DFT results

A surface Cu atom (bonded to 9 Cu, and to Cl and Al of the adsorbate; 0.1 Å above the adsorbate-free surface's top heavy atom; one of 2 alike) beside intact adsorbed AlCl3 on clean Cu(111) (surface concentration Γ = 1.14 nm⁻²) was studied in RPBE ΔSCF on r2SCAN+rVV10 geometries (remark: its lab check passed, but had no case like this), where its Cu 2p3/2 core-level binding energy (CLBE, Fermi-level reference, aligned to one measured peak) equals 932.72 eV and its binding energy offset of the copper 2p3/2 photoemission peak from the substrate's own peak equals -0.09 eV.